DFT results

At the RPBE//r2SCAN+rVV10 level, the reaction Ta(NMe2)5 → Ta(NMe2)4* + NMe2* (Ta(NMe2)5 = pentakis(dimethylamido)tantalum) on Co(0001) (clean surface) (0.84 nm² supercell) (remark: not checked against measurements) shows an adsorbed-product state energy with respect to the isolated reactants (with annealing of the surface) of 1.75 eV.

According to r2SCAN meta-GGA, a Ga atom (bonded to 4 O; 3.21 Å from the defect) at interstitial H (charge +1; as a hydroxyl; nearest metals Zn at 2.3 Å, Zn at 2.3 Å, Zn at 2.5 Å, In at 2.6 Å and Ga at 2.9 Å) in amorphous InGaZnO4 (remark: such values missed their lab check; a learned potential made the glass) has a ⁷¹Ga quadrupole coupling constant (C_Q) of 17.6 MHz and a ηQ of 0.69.

At the transition-state theory on optB88-vdW//r2SCAN+rVV10 level, the reaction O-H* + Ru(EtCp)2 → O-Ru(EtCp)* + EtCpH (Ru(EtCp)2 = bis(ethylcyclopentadienyl)ruthenium) at a full inhibitor layer of butyl(dimethylamino)dimethylsilane (bound by SiMe2(nBu)(NMe2) + H* → SiC6H15* + C2H7N; 0.7 per nm²) on methylated a-SiO2 (SiOCH model) with 2.8 Si-CH3 and 1.4 OH per nm² (10 Pa gas pressure, 1.45 nm² cell) (remark: not checked against measurements; one patch of a glass that a learned potential made; the slab may have a lower form; with estimated vibrations) shows an Arrhenius activation energy Ea with the adsorbed state as initial state, T = 250 °C of 2.35 eV, a log10 of the forward rate constant from the adsorbed state (s⁻¹) at 250 °C of -9.4, a log10 of the back-reaction rate constant in s⁻¹ at 250 °C of 6.6, an Arrhenius activation energy for product desorption into the gas phase at 250 °C of 1.61 eV, a log10 of the first-order rate constant for desorption of the gaseous product in s⁻¹ at 250 °C of 3.7 and a log10 of the probability of reaction per gas-surface collision at 250 °C of -23.0.

According to HSE06 hybrid DFT, IrGe (iridium germanide) [Pnma] (at the r2SCAN equilibrium geometry, lattice constants ordered b < a < c) has a resistivity–mean free path product for transport along a, constant-λ approximation of 20.2 ×10⁻¹⁶ Ω m², a b-axis ρ₀λ figure of merit in the constant-mean-free-path approximation of 7.82 ×10⁻¹⁶ Ω m², a (ρ₀λ)_c, constant mean free path of 12.0 ×10⁻¹⁶ Ω m² and a resistivity-mean free path product ρλ in the constant-λ approximation (from the orientationally averaged conductivity) of 11.5 ×10⁻¹⁶ Ω m².

At the B2GP-PLYP-D3(BJ)//ωB97X-D3(BJ) level, the gas-phase dissociative ionization e⁻ + SnMe3(dmp) → SnMe2(dmp)⁺ + CH3 + 2 e⁻ (dmp: 3-dimethylaminopropyl) (remark: not checked against measurements) shows a thermochemical threshold at 0 K of 7.20 eV.

At the rev-vdW-DF2 level, the reaction Ru(acac)2* → Ru(acac)* + acac* on Al-terminated RuAl(100) (acac: acetylacetonate) (remark: this method puts whole depositions too far uphill) shows a surface reaction energy ΔE, each adsorbate in its own cell of 0.44 eV.

According to PBE0-D3(BJ)//ωB97X-D3(BJ), the gas-phase DEA channel Au(N2) + e⁻ → Au⁻ + N2 (remark: not checked against measurements) has a thermochemical threshold at 0 K of -2.02 eV.

According to transition-state theory on HSE06-D3(BJ)//r2SCAN+rVV10, H2 adsorbed on a full inhibitor layer of (dimethylamino)trimethylsilane (bound by SiMe3(NMe2) + H* → SiC3H9* + C2H7N; 2.7 per nm²) on a-Al2O3 with a surface OH coverage of 7.2 per nm² (10 Pa gas pressure, 1.11 nm² cell) (remark: r2SCAN+rVV10 missed its lab check on layers' densities and losses; one patch of a glass that a learned potential made; the slab has a lower form) has a log10 of the equilibrium fractional coverage of the molecular (non-dissociated) precursor state at 250 °C, ignoring its reactions of -6.9.

At the r2SCAN+rVV10 level, Au_4 on monolayer h-BN (lowest-energy 3D or upright configuration) shows a minimum intra-cluster Au-Au bond length of 2.51 Å, a distance to the nearest surface N atom of 2.22 Å, a total Bader charge of the cluster of -0.14 e, a cluster-projected net spin moment, Hirshfeld scheme of 0.0 Bohr magnetons and an adhesion energy from a single-point free-cluster reference at the supported geometry (positive if bound) of 1.63 eV.

According to r2SCAN+rVV10, the ligand transfer F* + SiCl2(CH3)2 → Cl* + SiFCl(CH3)2, which hands Cl to the added Zr atom (originally bonded to 6 F) on β-phase ZrF4(100) with a single added ZrF4 unit (1.54 nm² surface cell) has a Bader charge on the reacting Zr atom in the transition state of 2.82 e, a Bader charge on the reacting F atom in the transition state of -0.82 e, a Bader charge on the reacting Si atom in the transition state of 2.94 e and a Bader charge on the reacting Cl atom in the transition state of -0.63 e.

At the PBE0-D3(BJ)//ωB97X-D3(BJ) level, the gas-phase dissociative electron attachment e⁻ + (CH2SiH2)2 → C2H7Si2⁻ (SMILES [CH]1[SiH2]C[SiH2]1) + H (parent molecule: 1,3-disilacyclobutane) (remark: not checked against measurements) shows a thermochemical threshold at 0 K of 2.35 eV.

According to PBE0-D3(BJ)//ωB97X-D3(BJ), the gas-phase dissociation HfCl4(NMe3) → HfCl3(NMe3) + Cl (remark: not checked against measurements) has a BDE at 0 K of 5.05 eV.

According to transition-state theory on ωB97M-V//r2SCAN+rVV10, the reaction C2H2N3* + H2 → triazole + H* at a full inhibitor layer of 1,2,4-triazole (bound by triazole + NH2* → C2H2N3* + NH3; 3.4 per nm²) on a-Si3N4 surface bearing 4.3 NH2 groups and 4.3 NH groups per nm² (10 Pa gas pressure, 1.16 nm² cell) (remark: r2SCAN+rVV10 missed its lab check on layers' densities and losses; its edge-sharing tetrahedra may be unusually reactive; one patch of a glass that a learned potential made; the slab has a lower form) has an Arrhenius activation energy Ea with the adsorbed state as initial state, T = 250 °C of 3.24 eV, a log10 of the forward rate constant from the adsorbed state (s⁻¹) at 250 °C of -18.2 and a log10 of the probability of reaction per gas-surface collision at 250 °C of -31.4.

According to RPBE//rev-vdW-DF2, Al(acac)(CH3)2* on Rh(111) (acac: acetylacetonate) (remark: the same calculation in rev-vdW-DF2 missed its lab check; a bond is so stretched that an adsorbate may be little more than its pieces; some starts fell apart, so it may be short-lived) has an Ead (negative = bound) of 0.54 eV and a ΔE_form (ref. Al(s), CH4(g), H2O(g), H2(g)) of 6.33 eV.

At the rev-vdW-DF2 level, the elementary step SiHF2* + * → SiHF* + F* on tetragonal WSi2(112) with Si termination (remark: this method missed its lab check; the surface itself rearranges; no saddle, as the path falls straight to the products) shows a maximum energy along the proposed reaction path, relative to the adsorbed reactant of 0.26 eV.

At the RPBE//rev-vdW-DF2 level, Ti(NH2)F2 adsorbed on N/Ti-terminated TiN(100) (remark: the same calculation in rev-vdW-DF2 missed its lab check) shows a ΔE_form (ref. Ti(s), HF(g), NH3(g), H2(g)) of -3.89 eV.